{"compound": "ordered Al₁.₅Ga₀.₅Se₃", "space_group": "Cm", "method": "HSE06", "energy of mixing from Ga2Se3 and Al2Se3 in the I41md structure [meV/atom]": 1.062}